| Crystal | Space group | Functional | Energy separation between the two highest valence bands [eV] |
|---|---|---|---|
| MgSe | R-3m, rhombohedral | r2SCAN+rVV10 | 0.63 |
| LaCuBr4 | C2/c, monoclinic | r2SCAN+rVV10 | 0.11 |
| Na2HfSi2O7 | P-1, triclinic | r2SCAN | 0.07 |
| NaBa3Sm3Si6O20 | Ama2 | r2SCAN | 0.00 |
| CsNa2TeCl | Cmcm, orthorhombic | r2SCAN+rVV10 | 0.04 |
| Na3Sr2NbSe6 | C2/m, monoclinic | r2SCAN+rVV10 | 0.00 |
| Ce2(CN2)N2 | P-3m1, trigonal | r2SCAN | 0.67 |
| Mg7SCl12 | R-3 | r2SCAN | 0.06 |
| C10H12Se4 | P21/c | r2SCAN+rVV10 | 0.00 |
| AgBiSe2 | R-3m | r2SCAN+rVV10 | 0.44 |
| Li2BiS3 | P-1, triclinic | r2SCAN | 0.43 |
| ZnTe6O13 | R-3, rhombohedral | r2SCAN | 0.00 |
| Zr2FeNiSb2 | I-42d, tetragonal | r2SCAN | 0.00 |
| Pt3V2Se8 | Pbam, orthorhombic | r2SCAN | 0.00 |
| KHgIBr2 | P21/m | r2SCAN+rVV10 | 0.00 |
| Cs3Pb2Cl4F3 | Imm2 | r2SCAN+rVV10 | 0.33 |
| SbAsTe3 | Pnma, orthorhombic | r2SCAN+rVV10 | 0.15 |
| RhZr6Br15 | Im-3m, cubic | r2SCAN+rVV10 | 0.00 |
| beta-NH4LiSO4 | Pna2_1, orthorhombic | r2SCAN | 0.00 |
| SrYAuTe3 | P2_1/m, monoclinic | r2SCAN+rVV10 | 0.28 |
| C9H13Cl2N3O | P-1, triclinic | r2SCAN+rVV10 | 0.07 |
| KTlZnF4 | I4mm, tetragonal | r2SCAN | 0.69 |
| Sr2HgSbP | Cmc21 | r2SCAN+rVV10 | 0.04 |
| NaYSn2Cl8 | P2/m | r2SCAN+rVV10 | 0.16 |